DFT results

The removal of one surface atom as NiO(g) on initially bare NiSi(010), in the setting Pnma, whose b is the shortest axis, after adsorbing 14.2 O per nm² (1.13 nm² cell) was studied in r²SCAN+rVV10 (remark: not checked against measurements; a rebuilt layer, which a real surface needn't reach; an upper bound; the starting surface has a lower form), where its E_rem, lowest value among the sites found, any ligands sourced from the surface equals 8.16 eV.